First-principles data

At the r2SCAN+rVV10 level, C2H4AlCl4Cu [Pna21] shows a size of the Al NMR quadrupolar coupling C_Q of 4.58 MHz and a highest zero-field quadrupole resonance frequency of the Al nuclei of 1.23 MHz.